Simulation summary

crystal	symmetry	functional	result
Si5Ge4Sn	Imm2, no. 44	r2SCAN	lattice constant a 3.981 Å; cell parameter along the b axis 3.986 Å; unit-cell edge length c 28.31 Å
TiMo3C4 (titanium molybdenum carbide)	P-6m2, no. 187	PBEsol	density ρ 7.731 g/cc; average nearest-neighbor distance 2.168 Å; lattice constant a 2.911 Å; unit-cell edge length c 11.23 Å; mean separation ⟨d⟩ between carbon and its 6 closest neighbors 2.190 Å